DFT results

According to DFT (LDA), NbAs in R3m has a density of states within about 0.2 eV of the Fermi level of 0.533 states/eV per atom and a mean Fermi velocity of 3.137 10⁵ m/s.
At the DFT-HSE06 level, Cu2In2Sn in P-3m1 (on the lattice of Rh2In2Sn) shows a density of states within about 0.2 eV of the Fermi level of 0.280 states/eV per atom.
At the DFT (LDA) level, PdGa<sub>5</sub> in P-62m, no. 189 (remark: doubtful) shows a density of states within about 0.2 eV of the Fermi level of 0.338 states/eV per atom.
According to r²SCAN+SOC, ZrSeTe in C2/m, no. 12 (+1.6% uniaxial strain along [100]) has a density of states within about 0.2 eV of the Fermi level of 0.113 states/eV per atom.
According to rev-vdW-DF2, Ta<sub>5</sub>W in C2/m, no. 12 has a density of states within about 0.2 eV of the Fermi level of 1.140 states/eV per atom.
According to DFT-r2SCAN, Zr<sub>4</sub>CN in I-4m2, no. 119 has a density of states within about 0.2 eV of the Fermi level of 0.437 states/eV per atom, a Drude plasma energy (mean over directions) of 3.674 eV, a Drude plasma energy (in the basal plane) of 3.517 eV, a Drude plasma energy (along c) of 3.970 eV, a resistivity times mean free path, ρλ (mean over directions) of 17.46 10⁻¹⁶ Ω m² and a resistivity times mean free path, ρλ (in the basal plane) of 17.61 10⁻¹⁶ Ω m².
At the r²SCAN+D4 level, Sr<sub>2</sub>CuO<sub>3</sub> in Immm, no. 71 (+2% biaxial strain in the (010) plane, other dimensions held) shows a density of states within about 0.2 eV of the Fermi level of 0.120 states/eV per atom.
At the r²SCAN+D3(BJ) level, AgGaSSe in R3m, no. 160 shows a density of states within about 0.2 eV of the Fermi level of 0.467 states/eV per atom.
At the DFT-HSE06 level, MgHfAu2 in Fm-3m shows a density of states within about 0.2 eV of the Fermi level of 0.401 states/eV per atom and a mean Fermi velocity of 7.875 10⁵ m/s.
According to GFN1-xTB (tight binding), TiSe3 in P21/m (+3.6% shear strain between [010] and [100]) (remark: doubtful) has a density of states within about 0.2 eV of the Fermi level of 0.227 states/eV per atom, an energy relative to the unstrained cell of 1.425 meV/atom and a shear stress of 0.663 GPa.
According to rVV10, NiCuIn in Amm2, no. 38 has a density of states within about 0.2 eV of the Fermi level of 0.453 states/eV per atom.
At the r²SCAN+SOC level, FeMn<sub>3</sub>Al<sub>4</sub> in P4/mmm, no. 123 shows a density of states within about 0.2 eV of the Fermi level of 0.614 states/eV per atom, a largest spin moment on one atom of 2.916 μB and a largest orbital moment on one atom, in size of 0.016 μB.